According to PBEsol, cubic Mo₆PtRh [Pm-3] has a B0 of 288 GPa.

According to HSE06, rhombohedral Y₂RuNi₃ [R-3m] has a B0 of 137 GPa.